Computed values

capture of a free electron by vapor-phase Hf(OH)2 with dissociation to Hf(OH)⁻ + OH / r2SCAN-D4//ωB97X-D3(BJ) (remark: not checked against measurements) / thermochemical threshold at 0 K 5.17 eV
amorphous In-Ga-Zn oxide (In:Ga:Zn = 10:1:1), O atom (bonded to 4 In; 3.44 Å from the defect) at interstitial H (charge +1; as a hydroxyl; nearest metals In at 2.6 Å, In at 2.6 Å, Ga at 2.7 Å, In at 3.1 Å and Zn at 3.2 Å) / DFT (r2SCAN) (remark: not checked against measurements; a learned potential made the glass; without the cell's charged background, about 0.2 eV higher per unit of positive charge; with the core hole its sign may differ) / initial-state chemical shift of the O 1s binding energy from its mean in the defect-free film 0.01 eV / initial-state chemical shift of the O 1s XPS binding energy from the same atom's defect-free value 0.03 eV
solution-phase reaction H2O + SiH2(OSiH3)2 → SiH2(OH)(OSiH3) + SiH3(OH) (solvent: water), in pure water, 1 M undissociated molecules, continuum solvation only / PBE0-D3(BJ)/SMD//B3LYP-D4 (remark: checked against only a few measurements) / free energy of reaction ΔG_r (T = 25 °C) 4.7 kJ/mol
hydroxylated α-Al2O3(0001) surface with 15.3 bridging OH groups per nm², surface O atom (bonded to H and 2 Al, and to Ru of the adsorbate; donating 2 H bonds to O; 0.1 Å above the adsorbate-free surface's top heavy atom) beside the adsorbed product of the step Ru(dmbd)(CO)3 → Ru(dmbd)(CO)2* + CO (dmbd = 2,3-dimethylbutadiene), adsorbate coverage of 0.73 per nm² / r2SCAN ΔSCF on r2SCAN+rVV10 geometries (remark: its lab check passed, but had no case like this; the product may have lower forms) / O 1s core-level binding energy (CLBE, from the surface's pre-adsorption vacuum level, aligned to one measured peak) 535.70 eV / ΔE_B(O 1s) relative to the substrate line 1.46 eV / O 1s CLS in the initial-state approximation, relative to the substrate peak 1.40 eV / final-state contribution to the O 1s core-level shift relative to the substrate peak 0.06 eV